According to optB88-vdW//r²SCAN+rVV10, the reaction Hf(NO3)4 → HfN4O12* (with its ring open) at a full inhibitor layer of (dimethylamino)trimethylsilane (bound by SiMe3(NMe2) → SiC5H14N* + ½ H2; 1.9 per nm²) on clean Ru(0001) (cell footprint 1.57 nm²) (remark: not checked against measurements; from a constrained structure, not a true saddle; other bonds change too; the inhibitors move aside, over an unknown barrier; the top may be a constrained point on the way into the layer) has a transition-state energy referenced to the reactants at infinite separation of -1.56 eV. At the rev-vdW-DF2 on r²SCAN+rVV10 geometries level, the reaction P=O + NH3 → P(NH2)-OH of one molecule with one P=O bond in PSG with a 1:8 P:Si atomic ratio (modeled as Si32P4O74) (lowest identified by screening such bonds) (remark: barely checked against measurements; the glass is a bond-switching model; probably about 0.2 eV too low, to judge by coupled cluster on molecules) shows a TS energy (relative to the isolated molecule and bare glass) of 1.09 eV.